Calculated properties

monoclinic tantalum vanadium carbide Ta2VC3 (space group C2/m)
functional: r²SCAN, from the optical spectrum
plasma frequency of the conduction electrons: 3.45 eV